Simulation summary

The (100) face of Fe2GeO5 [P-1] was studied in r2SCAN meta-GGA, where its surface energy equals 0.94 J/m2.

Within r2SCAN+rVV10, WNi3P4 [C2/m] is found to have a net magnetic moment μ of 0.00 Bohr magnetons per atom.

Within r2SCAN meta-GGA, YScO4 [P-1] is found to have a volume per atom of 11.7 Å^3/atom.

Within r2SCAN meta-GGA, Y4O5 [C2/m] is found to have a calculated density of 5.07 g/cc, a decomposition energy ΔEd (compound minus competing phases) of 68 meV atom⁻¹ and a crystal binding energy relative to isolated atoms of 6.93 eV per atom.

Within G0W0@r2SCAN, FeCdBiSrO6 [P21] (start: r²SCAN) is found to have a G₀W₀(r²SCAN) bandgap of 1.05 eV, a minimum spin-conserving direct band gap (r2SCAN+G0W0) of 1.05 eV, a CBM spin splitting (G0W0, r²SCAN starting point) of 0.00 eV and a valence band edge spin splitting (G0W0 on r2SCAN) of 0.00 eV.

HgCuPCl [I41/amd] was studied in r2SCAN+rVV10, where its calculated density equals 5.46 g/cc, its decomposition energy ΔEd (compound minus competing phases) equals 143 meV atom⁻¹ and its crystal binding energy relative to isolated atoms equals 2.73 eV per atom.

the Mn-Ru compound MnRu3 [Pm-3m] was studied in r2SCAN meta-GGA, where its calculated density equals 10.93 g/cc, its decomposition energy ΔEd (compound minus competing phases) equals 98 meV atom⁻¹, its crystal binding energy relative to isolated atoms equals 5.49 eV per atom and its N(EF) equals 1.04 per eV per atom.

the nickel cobalt tin oxide NiCo2SnO6 [P-1] was studied in r2SCAN+U+rVV10, where its volume per atom equals 10.5 Å^3/atom.

Ni2Pd3Au [Amm2] was studied in r2SCAN meta-GGA, where its volume per atom equals 14.1 Å^3/atom.

the nickel beryllium silicide Ni3BeSi4 [P-1] was studied in r2SCAN meta-GGA, where its bulk modulus B0 equals 180 GPa.

Within HSE06 hybrid DFT, Mo6SrSe5S [Pm] is found to have a calculated bandgap energy of 0.08 eV.

Within r2SCAN meta-GGA, the Ti-V-Co compound Ti8VCo [P4/m] is found to have an enthalpy of formation of -0.04 eV per atom.

Within r2SCAN meta-GGA, the (21-30) surface of wurtzite AlAs [P63mc] is found to have a surface energy of 0.79 J/m2.

BaWCu2 [P-3] was studied in r2SCAN meta-GGA, where its calculated density equals 7.61 g/cc, its decomposition energy ΔEd (compound minus competing phases) equals 75 meV atom⁻¹, its crystal binding energy relative to isolated atoms equals 4.40 eV per atom and its N(EF) equals 0.48 per eV per atom.

the lead titanium oxide Pb3TiO4 [P42/mbc] was studied in r2SCAN+U+rVV10, where its calculated density equals 8.37 g/cc, its decomposition energy ΔEd (compound minus competing phases) equals 408 meV atom⁻¹ and its N(EF) equals 0.26 per eV per atom.

Within r2SCAN meta-GGA, Fe4Nb2Hf2Ge3Si4 [Cmm2] is found to have a net magnetic moment μ of 0.00 Bohr magnetons per atom.